Within r²SCAN+rVV10, the band of the bend of OH bonded to Si (mixed with the motion of the slab's own bonds; the 3rd highest in wavenumber of 3 such; one mode per cell) at the reacting site before the step O-H* + Si(nPr)(OMe)3 → O-Si(nPr)(OMe)2* + MeOH on a-SiO2 surface at a coverage of 4.1 OH/nm² (computational cell 1.5 nm² in area) (remark: not checked against measurements; one small patch, and a learned potential made the glass; less sure, as it couples to atoms that were held) is found to have an infrared intensity (per cell, field normal to the surface) of 21 km/mol.